DFT results

Calculations on ZrNbSe2Te2 (space group P-3m1) (with the lattice vectors of ZrTiSe2Te2) with LDA+SOC yield a calculated band gap of 0.00 eV. Calculations on Mo2TaVSe8 (space group Pmm2) with r2SCAN+D3(BJ) yield a magnetic moment of 0.07 μB per atom. Calculations on WCo8 (space group I4/mmm) with DFT-r2SCAN yield a density of 10.70 g/cm³, a mean distance to the nearest neighbour of 2.460 Å, a lattice constant a of 7.550 Å, a lattice constant c of 3.567 Å and a mean distance from the Co site to its 12 nearest neighbours of 2.515 Å. Calculations on TiVO4 (space group I41md) (+2% uniaxial strain along [100], other dimensions held) with MGGAC yield a magnetic moment of 0.17 μB per atom.